DFT results

Formula	Symmetry	Case	Theory	Remark	Result
Mo2 N1	I4₁/amd, no. 141	Ta solute, Δμ_i ≤ 0 and vacancy E_f ≥ 0 as the only bounds on the rich limits, no limits from other compounds	r2SCAN meta-GGA	not checked against measurements; the host's order may not be its lowest; the perfect host can distort, which makes this less sure; the whole cell distorts, so it may depend on the cell's size; a lower, rearranged form of the interstitial may be missing; this route is in doubt	equilibrium E_a for interstitial diffusion from the ground-state site, Mo-rich 8.62 eV; equilibrium E_a for interstitial diffusion from the ground-state site, N-rich 8.64 eV
gas-phase dissociative electron attachment e⁻ + InH2(OMe) → InH2 + OCH3⁻	-	-	ωB97M-V//ωB97X-D3(BJ)	not checked against measurements	thermochemical reaction threshold ΔE(0 K) 1.83 eV
a-In–Ga–Zn–O with cation ratio In:Ga:Zn = 1:2:1	-	O atom (bonded to 2 In and 2 Zn; 3.42 Å from the defect) at an O vacancy holding one H (charge +1; as H on metal; the missing O was bonded to 3 In and 1 Ga; nearest metals In at 1.9 Å, In at 2.5 Å, In at 2.6 Å, Ga at 2.7 Å and Zn at 3.0 Å)	LAK on r2SCAN geometries	such values missed their lab check; a learned potential made the glass; includes a lasting rearrangement of the glass	¹⁷O quadrupolar coupling constant C_Q -1.45 MHz
3L WS₂/MoS₂/WS₂ (AbA BcB CbC, bottom → top)	-	atomic planes listed from the bottom, A/B/C for anions, layers strained to share one in-plane unit cell	optB86b-vdW	not checked against measurements	E_v vs. top-surface vacuum level -5.498 eV; E_C − E_vac,top -4.350 eV
B1 N1	F4̄3m, no. 216	point defect Bᵢ, charge +3, atom: N with 5 B at 1.52 to 1.72 Å, 1.5 Å from the defect	r2SCAN meta-GGA	-	QTAIM atomic charge of N in the ground state -2.23 e; Δq_Bader(N) relative to the pristine bulk -0.04 e
bare Pt(111)	-	one impact of a neutral 14.3 eV Xe atom, incident at 45° from the normal, on a line that passes 0.97 Å from Pt at the top and 1.34 Å from Pt at the top, slab at 0 K	r2SCAN molecular dynamics	not checked against measurements; one trajectory, not a mean	KE of reflected Xe 6.96 eV; scattered Xe energy normalized to its incident energy 48.7 %; angle of emergence of the backscattered Xe from the normal 55 degrees; angular deflection of the scattered xenon from its initial direction 83 degrees
gas-phase reaction InEt3 → InHEt2 + C2H4	-	-	transition-state theory on ωB97M-V//PBE0-D3(BJ)	not checked against measurements	log10 k∞ (s⁻¹) at 200 °C -3.8; log10 k∞ (s⁻¹) at 300 °C -0.9; log10 k∞ (s⁻¹) at 400 °C 1.1
single Co atom adsorbed on clean GaAs(110)	-	-	DFT (PBEsol)	the same calculation in r2SCAN+rVV10 missed its lab check on barriers; it lies within the top layers, so is no ordinary adatom; assumes that the spin changes freely along the path	lowest hopping diffusion barrier 0.670 eV; second-lowest directional hopping barrier for surface diffusion 2.026 eV
gas-phase reaction SiH3(StBu) → SiH3 + StBu	-	-	a collision-limit estimate on r2SCAN-D4//PBE0-D3(BJ)	not checked against measurements	upper-bound log10 k(p→∞) at 200 °C, with k in s⁻¹ -18.6; upper-bound log10 k(p→∞) at 300 °C, with k in s⁻¹ -12.2; upper-bound log10 k(p→∞) at 400 °C, with k in s⁻¹ -7.7
Al_Ga defect near the interface between amorphous SiO₂ and the amorphous InGaZnO₄ beneath it	-	at a depth of 2.6 Å in amorphous InGaZnO₄ from interface 1	HSE06 hybrid DFT	one site in one model; shallow levels aren't counted	most stable charge state over the full E_F range of the a-InGaZnO₄ bandgap 0.00 e
Ru(0001), with a full layer of H in fcc hollows	-	F atom (in HF, which has no bond to the surface; bonded to H) of reacted XeF2 (split into Xe (with no bond to the surface), F (on Ru) and HF (with H from the slab, with no bond to the surface)), coverage 0.99 per nm²	r2SCAN ΔSCF on r2SCAN+rVV10 geometries	not checked against measurements; other products may be lower	F 1s core-electron binding energy shift (ΔCEBE) relative to F bound to Xe in an isolated XeF₂ molecule once the adsorbate-free substrate's work function is added -0.59 eV; initial-state contribution to the fluorine 1s chemical shift from fluorine bonded to xenon in XeF₂ vapour, corrected by adding the adsorbate-free substrate's work function -0.44 eV; final-state relaxation contribution to the F 1s chemical shift from fluorine bonded to xenon in the free XeF₂ molecule, vacuum-referenced by adding the adsorbate-free surface's work function -0.15 eV
8-layer WSe₂ slab with the stacking sequence AbA BcB CaC AbA BcB CaC AbA BcB	-	site order: bottom to top, uppercase = anion	rev-vdW-DF2	not checked against measurements	interlayer gap d between layers 1 and 2 from the bottom, measured between facing atomic planes 3.181 Å; interlayer gap d between layers 2 and 3 from the bottom, measured between facing atomic planes 3.183 Å; interlayer gap d between layers 3 and 4 from the bottom, measured between facing atomic planes 3.184 Å; interlayer gap d between layers 4 and 5 from the bottom, measured between facing atomic planes 3.186 Å; interlayer gap d between layers 5 and 6 from the bottom, measured between facing atomic planes 3.184 Å; interlayer gap d between layers 6 and 7 from the bottom, measured between facing atomic planes 3.183 Å
the gas-phase reaction Cu(hfac)(N2) → Cu(hfac) + N2	-	hfac: hexafluoroacetylacetonato	a collision-limit estimate on r2SCAN-D4//PBE0-D3(BJ)	not checked against measurements	upper-bound log10 k(p→∞) at 200 °C, with k in s⁻¹ 4.1; upper-bound log10 k(p→∞) at 300 °C, with k in s⁻¹ 6.3; upper-bound log10 k(p→∞) at 400 °C, with k in s⁻¹ 7.9
clean Cu(111) surface	-	reaction Ru(EtCp)2 → Ru(EtCp)* + EtCp* (Ru(EtCp)2 = bis(ethylcyclopentadienyl)ruthenium) at a full inhibitor layer of iodoethane (bound by EtI → C2H5* + I*; 2.7 per nm²), lateral cell area: 1.48 nm²	r2SCAN+rVV10	not checked against measurements; a surface atom is drawn up, over an unknown barrier; from a constrained structure, not a true saddle	saddle-point energy relative to the isolated reactants 2.76 eV; E_TS − E_IS, with the adsorbed state as initial state (IS) 3.48 eV; E_TS(inhibited) − E_TS(uninhibited), each at its best site 2.89 eV
reaction WH2Cp2* + H* → WHCp2* + H2* on W(110)	-	-	rev-vdW-DF2	this method puts whole depositions too far uphill	reaction energy relative to isolated adsorbed species, without coadsorbate interactions 0.87 eV
non-crystalline InGaZnO₄ carrying 6.9 OH per nm² of surface	-	C atom (bonded to H, O and 2 C) of intact adsorbed AlMe2(OiPr), coverage = 0.86/nm2	r2SCAN+rVV10	one small patch, and a learned potential made the glass; the surface is metastable, as it has a lower form; a bond of the surface opens	d_C-H 1.10 Å; d_C-O 1.45 Å; min. C-C bond distance 1.51 Å; longest C–C bond length 1.52 Å; perpendicular height above the outermost heavy atom of the adsorbate-free substrate 1.6 Å
w-AlN	-	point defect As_Al, in the q = 0 charge state	r2SCAN meta-GGA	such values missed their lab check	N 1s core-electron binding energy shift ΔCEBE referenced to defect-free bulk (initial-state model, mean of 3 atoms at a distance of 1.9 Å from the defect centre) 0.99 eV; N 1s binding energy shift relative to defect-free bulk in the initial-state approximation (single atom 2.7 Å from the defect centre) -1.28 eV; N 1s core-electron binding energy shift ΔCEBE referenced to defect-free bulk (initial-state model, mean of 3 atoms at a distance of 4.9 Å from the defect centre) -0.58 eV
gaseous Ru(dmpd)⁺	-	singlet, cation of: (2,4-dimethylpentadienyl)ruthenium	ωB97X-D3(BJ)	-	zero-point energy E_ZP 4.434 eV
amorphous-phase In₂O₃	-	O atom (bonded to 4 In; 3.64 Å from the defect) at interstitial H (charge -1; as a hydroxyl; nearest metals In at 2.6 Å, In at 2.7 Å, In at 2.8 Å, In at 2.9 Å and In at 3.0 Å)	LAK on r2SCAN geometries	such values missed their lab check; a learned potential made the glass; metals trap two of the electrons, and in HSE06 such forms are almost never as stable as charge +1; includes a lasting rearrangement of the glass	¹⁷O quadrupolar coupling constant C_Q -2.12 MHz
beta-SiC	-	V_Si–O_C pair, 3C polytype, charge +1, spin 3/2, about C3v symmetry, nucleus: Si with 4 C at 1.88 to 1.89 Å, 4.6 Å from the atom with the most spin, mean of 3 alike	HSE06 hybrid DFT	a state with opposed spins is lower; not HSE06's ground state; the isotropic part lacks core polarization	Si-29 contact hyperfine constant -2.03 MHz; anisotropic HF interaction constant b for ²⁹Si (defined by A∥ = a + 2b) -0.46 MHz
dissociative electron attachment to gas-phase CaF yielding F⁻ and Ca	-	-	ωB97M-V//ωB97X-D3(BJ)	not checked against measurements	thermochemical reaction threshold ΔE(0 K) 2.02 eV
Ag16 Ca6 N1	Im3̄m, no. 229	r2SCAN-relaxed structure	HSE06 + Boltzmann transport with a constant mean free path	the same calculation in r2SCAN missed its lab check; the mean Hall coefficient's sign depends on the scattering that is assumed	ordinary Hall coefficient R_0 in the weak-field limit at 295 K (negative for electron-like carriers) 13.7 ×10⁻¹⁰ m³/C
amorphous In-Ga-Zn oxide (In:Ga:Zn = 1:1:4)	-	Zn atom (bonded to 4 O; 3.88 Å from the defect) at an O vacancy (charge +2; the missing O was bonded to 2 In and 2 Zn; nearest metals Zn at 2.4 Å, In at 2.4 Å, In at 2.4 Å, Zn at 2.9 Å and Zn at 3.4 Å)	LAK on r2SCAN geometries	such values missed their lab check; a learned potential made the glass; the sign means little, as η is near 1	⁶⁷Zn C_Q -17.2 MHz
monoclinic HfO₂	P2₁/c, no. 14	point defect Y_Hf, charge state -1, free-carrier scattering neglected, directionally averaged	r2SCAN + T-matrix and Boltzmann transport	this method missed its lab check on dopants that give free carriers; the defect's scattering is probably a little low; the host's anharmonic force constants fit less well than usual	κ_lat(300 K) at a defect concentration of 1×10¹⁷ cm⁻³ 13.0 W/m·K; lattice thermal conductivity at 300 K for a defect concentration of 1 × 10¹⁸ cm⁻³ 13.0 W/m·K; κ_lat(300 K) at a defect concentration of 1×10¹⁹ cm⁻³ 12.9 W/m·K; 300 K lattice thermal conductivity at a defect density of 1E20 cm-3 12.2 W/m·K; κ_L at 300 K with 1 × 10²¹ defects/cm³ 8.89 W/m·K